{"formula": "TaS2I2", "sg": "No. 12", "xc": "HSE06 with spin-orbit coupling", "ΔEg (smallest vertical gap minus band gap, HSE06 with SOC) [eV]": 0.13, "decrease in the HSE06 bandgap on including SOC [eV]": 0.05}